DFT results

1. NbP (space group I41md), -3% uniaxial strain along [110]: PET-OMAD-S (machine-learned potential) softest optical mode frequency at q = 0 (negative if unstable) 171.3 1/cm